Computed values

Crystal; Symmetry; Theory; Remark; Pugh's ratio B/G; Compressional wave velocity [km s⁻¹]; Transverse speed of sound [km s⁻¹]; Mean sound velocity v_m [km s⁻¹]; Debye temperature T_D [K]; κ_L,min [W/m-K]
Ag3PO4 (silver(I) phosphate); C2/c; DFT (r2SCAN); -; 6.49; 4.02; 1.44; 1.63; 202; 0.66
Zn3Al2S6; R3; DFT (r2SCAN); -; 1.78; 5.40; 3.06; 3.41; 369; 0.85
VW2Mo3; Cmmm; DFT (r2SCAN); metallic, and in good metals electrons carry most of the heat; 2.17; 5.91; 3.16; 3.53; 423; 1.1
Y2ScPtAu2In3; Amm2; DFT (r2SCAN); metallic, and in good metals electrons carry most of the heat; 2.39; 4.01; 2.08; 2.33; 249; 0.59